{"formula": "Li₄Ge₄AsP₃", "sg": "#160", "xc": "r2SCAN", "remark": "doubtful: the cell and its end members may not have kept one structure", "E_mix (ref. LiGeP and LiGeAs, both R3m) [meV per atom]": 3.082}
{"formula": "Li₂Ge₂AsP", "sg": "#6", "xc": "PBEsol", "remark": "doubtful: the cell and its end members may not have kept one structure", "E_mix (ref. LiGeP and LiGeAs, both R3m) [meV per atom]": 2.884}